DFT results

When a sheet of Sr2SeBr2 (R-3m) (2 layers) is calculated with r2SCAN, the ionization potential is 7.01 eV.

We ran PBEsol on the (100) surface of CuInTe2 (Pmn21) (6.6 Å film) and found that its ionization potential is 4.77 eV.

We ran r2SCAN on a thin (100)-oriented layer of BeCN2 (roughly 9 angstroms thick, using the ordered phase's crystallographic axes) and found that its ionization potential is 6.29 eV.

When an ultrathin sheet of LiCN4H2O (P-1) (1-layer slab) is calculated with PBEsol+D3, the ionization potential is 5.61 eV.

We ran r2SCAN-L on a sheet of TiSn3S3Se5 (Pm) (2 layers) (remark: doubtful) and found that its ionization potential is 6.21 eV.

We ran PBEsol on KNaZnSe2(001) surface (C2/c) (t_film = 5.4 Å) and found that its ionization potential is 4.61 eV.

When the (001) surface of CoPSe (Pbca) (16.6 Å film) is calculated with HSE12, the ionization potential is 5.52 eV.

When ordered Mg0.5Zn0.5O(100) surface (Pmma) (t_film = 6.4 Å) is calculated with LDA, the ionization potential is 5.51 eV.

When PdAsO4(110) surface (I41md) (t_film = 9.2 Å) is calculated with r2SCAN+D3(BJ)-ATM, the ionization potential is 7.33 eV.

We ran r2SCAN on Hg2ZnS3(100) surface (Cmc21) (t_film = 6.0 Å) and found that its ionization potential is 6.03 eV.

When RbErO2(11-20) surface (R-3m) (t_film = 3.4 Å) is calculated with r2SCAN+SOC, the ionization potential is 3.95 eV.

We ran r2SCAN+rVV10+SOC on an ultrathin sheet of WSTe (R3m) (1-layer slab) (remark: doubtful) and found that its ionization potential is 5.88 eV.

We ran SCAN on an ultrathin sheet of In5GaTeSe5 (Cm) (thickness of 2 layers) (remark: doubtful) and found that its ionization potential is 5.65 eV.

When KMnCl3(100) surface (P4/mbm) (t_film = 10.3 Å) is calculated with r2SCAN (remark: not the ground state), the ionization potential is 5.90 eV.

When wolframite-type FeVO4(001) surface (P2/c) (t_film = 9.5 Å) is calculated with PBEsol (remark: not the ground state), the ionization potential is 6.14 eV.

We ran HSE06 on the (11-20) surface of SrPb2Te3 (P-3m1) (9.2 Å film) and found that its ionization potential is 4.96 eV.